Calculations on a 2D sheet of CrSeBr (space group #59) (2 layers) with rVV10 yield an energy of cleavage of 0.3 J/m^2. Calculations on a 2D sheet of AcFBrI (space group #160) (1 layer) with r²SCAN+D3(BJ)+SOC yield an energy of cleavage of 0.2 J/m^2.